Calculated properties

Task: estimate the r2SCAN meta-GGA result for platinum interstitial in amorphous Ru37Ta37N26 (relaxed from the largest voids, mean over sites) (remark: this method missed its lab check; a learned potential made the glass; single hops understate the barrier to diffusion).
Answer: single-hop diffusion barrier, easiest hop 1.80 eV and dissolution energy at the saddle point of the lowest-barrier hop, relative to bulk Pt 2.05 eV

Task: estimate the r2SCAN meta-GGA result for platinum interstitial in amorphous Ru50Ti50 (relaxed from the largest voids, mean over sites) (remark: this method missed its lab check; a learned potential made the glass; single hops understate the barrier to diffusion).
Answer: single-hop diffusion barrier, easiest hop 1.09 eV

Task: estimate the r2SCAN meta-GGA result for germanium interstitial in amorphous W50Si20N30 (relaxed from the largest voids, mean over sites) (remark: this method missed its lab check; a learned potential made the glass; the glass settled further at some sites; some hops end in hardly any well; a lower path may be missing; other atoms move most in some hops; single hops understate the barrier to diffusion).
Answer: single-hop diffusion barrier, easiest hop 2.21 eV and dissolution energy at the saddle point of the lowest-barrier hop, relative to bulk Ge 2.86 eV

Task: estimate the r2SCAN meta-GGA result for an V atom inserted into amorphous Ni50Zr50 (relaxed from the largest voids, mean over sites) (remark: this method missed its lab check; a learned potential made the glass; single hops understate the barrier to diffusion).
Answer: single-hop diffusion barrier, easiest hop 1.00 eV

Task: estimate the RPBE on r2SCAN geometries result for yttrium interstitial in amorphous Ni60Nb40 (relaxed from the largest voids, mean over sites) (remark: the same calculation in r2SCAN missed its lab check; a learned potential made the glass; single hops understate the barrier to diffusion).
Answer: single-hop diffusion barrier, easiest hop 1.76 eV

Task: estimate the PBEsol on r2SCAN geometries result for an extra Ta atom in amorphous W50Si20N30 (relaxed from the largest voids, mean over sites) (remark: the same calculation in r2SCAN missed its lab check; a learned potential made the glass; other atoms move most in some hops; a lower path may be missing; some hops don't start from their lowest state; single hops understate the barrier to diffusion).
Answer: single-hop diffusion barrier, easiest hop 2.57 eV

Q: What does PBEsol on r2SCAN geometries give for bismuth interstitial in amorphous NbN (relaxed from the largest voids, mean over sites) (remark: the same calculation in r2SCAN missed its lab check; a learned potential made the glass; a lower path may be missing; the glass settled further at some sites; other atoms move most in some hops; single hops understate the barrier to diffusion)?
A: The single-hop diffusion barrier, easiest hop is 3.06 eV and the dissolution energy at the saddle point of the lowest-barrier hop, relative to bulk Bi is 5.28 eV.